First-principles data

Formula & Symmetry & Method & Average Bader charge of Ca [e] & Average Bader charge of Mn [e] & Average Bader charge of Ga [e] \\
\hline
CaGa$_4$Mn & #51 & DFT-r2SCAN & 1.34 & -0.01 & -0.33 \\